Computed values

We ran DFT-r2SCAN on Ba3AuIn3Ge2 (space group P-62m) and found that its wavelength (dip in reflectance) is 520 nm and its reflectance (dip in reflectance) is 53 %.